DFT results

With SOGGA, we obtain for C$_{3}$Ti$_{3}$Zr (Cmcm) an E$_{form}$ of -0.80 eV atom⁻¹. With mBJ, we obtain for MnSO4 (Cmcm) (+3% shear strain between [010] and [100]) a highest spin magnetic moment among all atomic sites of 4.628 μ_B. In the lab, unstrained MnSO4 (orthorhombic, Cmcm) shows an ordered moment of 4.8 μB (for Mn, 4.2 K). With optB86b-vdW+U, we obtain for C$_{16}$H$_{24}$F$_{4}$CuN$_{2}$ (C2) a net magnetization of 0.02 μ_B/atom. With DFT-PBEsol, we obtain for Co$_{6}$Ge$_{4}$Ni (P3m1) an a-axis lattice constant of 3.917 angstrom, a lattice parameter c of 9.790 angstrom, a ρ of 8.970 g/cm3 and a nearest-neighbor distance averaged over all atoms of 2.322 angstrom.